When the 193Ir Mössbauer spectrum of Zr3RuIr2 (space group Cmmm, orthorhombic) is calculated with DFT-r2SCAN, the ΔEQ(Ir) is 0.89 mm/s, the Vzz at the Ir nucleus is 5.79 ×10²¹ V/m² and the EFG asymmetry (Ir) is 0.04.